DFT results

Crystal	System	Theory	Remark	Result
gaseous Zr(MeCp)Me	name: methyl(methylcyclopentadienyl)zirconium	PBE0-D3(BJ)//ωB97X-D3(BJ)	not checked against measurements	VIE 5.82 eV; first adiabatic ionization energy 5.62 eV; vertical EA 0.43 eV
amorphous SiBCN with 8% H (modelled as Si28B24N54C8H10)	reaction B-N + NH3 → B-NH2 + H-N of one molecule with one B-N bond, at one 1.48 Å bond picked for a low transition state, with the attacked B bonded to 2 N and 1 C, and the leaving N to 2 B and 1 Si at angles of 102° and 112° to the bond	r²SCAN+rVV10	the glass is a bond-switching model; this glass's gap and easiest reactions may be those of defects; the molecule falls apart with next to no barrier	calculated band gap Eg of the simulation cell (Γ point, product) 2.80 eV
bare W(110) versus amorphous Si3N4 with 4.3 NH2 and 4.3 NH per nm²	initial uptake of bis(diethylamino)silane with no inhibitor, precursor at 10 Pa	transition-state theory on rev-vdW-DF2//r²SCAN+rVV10 (no better than guessing on published processes)	this method missed its lab check on sticking probabilities; first steps on ideal surfaces, not a film's selectivity; one patch of a glass that a learned potential made; the slab has a lower form; this approach missed its lab check on selectivity; uptake on W(110) may be too high	orders of magnitude by which uptake on W(110) is faster than on Si3N4 at 150 °C 13.5; orders of magnitude by which uptake on W(110) is faster than on Si3N4 at 250 °C 12.4; orders of magnitude by which uptake on W(110) is faster than on Si3N4 at 350 °C 11.6
aqueous conversion of [In(C4H5NO4)(H2O)3]⁺ (octahedral, singlet, ligand bound by 1 amine N and 2 carboxyl O) to [In(C4H6NO4)(OH)(H2O)4]⁺ (octahedral, singlet, ligand bound by 1 carboxyl O, protonated at amine N)	balanced by liquid water; ligand, in any protonation state: L-aspartate	ωB97M-V/SMD//B3LYP-D4 with no outer waters	not checked against measurements	standard Gibbs free energy change at 25 °C 10.8 kJ/mol
interstitial Al in amorphous MgSiO3	mean over cells' lowest sites	r²SCAN+rVV10 on r²SCAN geometries	not checked against measurements; a learned potential made the glass; a charge between them is left out, as it didn't stay on the guest	(3+/+) transition level above the valence band 2.93 eV
amorphous Ga-Zn oxide (Ga:Zn = 1:2)	O atom (bonded to 2 Ga and 2 Zn; 3.89 Å from the defect) at interstitial H (charge +1; as a hydroxyl; nearest metals Ga at 2.4 Å, Zn at 2.4 Å, Zn at 2.4 Å, Zn at 2.7 Å and Zn at 2.9 Å)	r²SCAN	not checked against measurements; a learned potential made the glass; includes a lasting rearrangement of the glass; without the cell's charged background, about 0.2 eV higher per unit of positive charge; with the core hole its sign may differ	initial-state O 1s core-level shift (CLS) from the mean O binding energy in the defect-free film 1.01 eV; initial-state O 1s core-level binding energy shift relative to the same atom in the defect-free structure 0.51 eV
cyclo-CCCH2CHCHCCH2CH adsorbed on Rh(111)	-	rev-vdW-DF2	-	closest C(ads)–Rh(surf) contact 1.98 angstrom; r_max(C–C), adsorbate-internal bonds 1.54 angstrom
gaseous GeH2FCl	name: chlorofluorogermane	binary-encounter-Bethe (BEB) theory on Hartree-Fock orbitals with an ωB97M-V threshold	not checked against measurements	position of the maximum in the electron ionisation cross-section 78 eV
CHC-covered Al-terminated Al3Ti(110)	1.4 nm² cell	rev-vdW-DF2	the surface itself rearranges; may be far too high, as forms that rebuild the surface were set aside	surface work function at 8.6 adsorbates/nm² 3.11 eV; Δq_Bader per adsorbate (mean, negative for electron gain) at 8.6 nm⁻² -2.46 e; surface work function at 11.4 adsorbates/nm² 3.58 eV; Δq_Bader per adsorbate (mean, negative for electron gain) at 11.4 nm⁻² -2.14 e
aqueous cleavage of the Si-C bond of Si(OH)3-CH2OH (a cluster model of a low-k film, as made or after a plasma) by HF2⁻	3 further explicit waters, etchant at 1 mol/L, associative path	r²SCAN-D4/SMD//B3LYP-D4	this method missed its lab check; the change with temperature is unreliable; B3LYP-D4 and ωB97M-V disagree, so the saddle may be misplaced	base-10 logarithm of the per-bond Eyring rate in s⁻¹ at 80 °C and an etchant concentration of 1 mol L⁻¹ -6.6
CF3 adsorbate on non-crystalline SiO2 with an areal density of 4.1 OH groups per nm²	coverage 0.69 per nm², reacted: split into CF2 (on O) and F (on Si), 1 C-F bond opened	ωB97M-V//r²SCAN+rVV10	the same calculation in r2SCAN+rVV10 missed its lab check; one small patch, and a learned potential made the glass; the surface is metastable, as it has a lower form; other products may be lower	adsorption energy of the reacted state relative to the gas-phase molecule (negative if exothermic) -1.42 eV
dissociative electron attachment to gas-phase GaO(OH) yielding O⁻ and Ga(OH)	-	PBE0-D3(BJ)//ωB97X-D3(BJ)	not checked against measurements	minimum energy thermochemically required for the reaction at 0 K 1.72 eV